Q: What does DFT-r2SCAN give for rutile tantalum(IV) oxide in P4_2/mnm, #136?
A: The density of states N(E) averaged over approximately E_F ± 0.2 eV is 0.376 states/eV per atom.

Q: What does DFT-PBEsol give for Ag2Cu2TiSe4 in I-42m, #121?
A: The orientationally averaged effective hole mass (harmonic average) is 0.737 m_e, the VRH shear modulus G is 22.41 GPa, the modulus of elasticity (Hill average) is 60.03 GPa, the C11 is 90.51 GPa and the C12 is 41.65 GPa.